Computed values

When CaAuAs in P6_3mc is calculated with rSCAN, the mean atomic volume is 23 Å^3/atom. Experiment gives ZnO (P63mc) a band gap of 3.3 eV (adamantine, 300 K). We ran DD-r2SCANH on ZnO and found that its calculated smallest direct gap is 3.345 eV. When BaTl2As2 in R-3m is calculated with r2SCAN, the mean atomic volume is 32 Å^3/atom. We ran PET-OMat-S (machine-learned potential) on In3SiCN3 in Pm and found that its elastic-constant Debye temperature TD is 462.1 K. When Al2SSe2 in C2/m is calculated with r2SCAN+D4, the electron effective mass m* is 0.51 m₀. When AlPt3 in Pm-3m is calculated with HSE06, the mean atomic volume is 15 Å^3/atom. When BaSrSi4 in F-43m is calculated with r2SCAN+D3(BJ), the mh* (harmonic average over directions) is 0.272 m₀. We ran HSE06 on MnSiO3 in R-3 and found that its lowest zone-center optical phonon frequency (negative if imaginary) is 174.2 cm^-1.